First-principles data

| crystal | space group | system | functional | result | experiment |
|---|---|---|---|---|---|
| Ba2SnS3 | C2/c, no. 15 | - | HSE | calculated energy band gap 2.57 eV | - |
| Ba3SrN4Br2 | P1, no. 1 | - | r²SCAN | E_form -1.34 eV/atom | - |
| HfW | P2_1/m, no. 11 | lattice parameters set to TiW values | GGA-PBEsol | total EPC strength λ 0.632; conduction-electron mean free path at 300 K 4.859 nm | - |
| zinc(II) oxide | P6_3mc, no. 186 | +1% biaxial strain parallel to (11-20) | GW (G₀W₀@r2SCAN) | calculated energy band gap 2.17 eV | unstrained ZnO (phase not stated): band gap 3.4 eV (Zn-excess phosphor) |